Crystal & Symmetry & Theory & Lattice parameter a [Å] & Unit-cell parameter b [Å] & Lattice parameter c [Å] & Mass per unit volume [g/cm³] & Mean NN distance [Å] & β (conventional cell) [deg] \\
\hline
monoclinic InGa$_{3}$Al$_{2}$As$_{6}$ (indium gallium aluminum arsenide) & Cm & DFT-PBE & 21.36 & 4.115 & 7.125 & 4.654 & 2.494 & 109.4 \\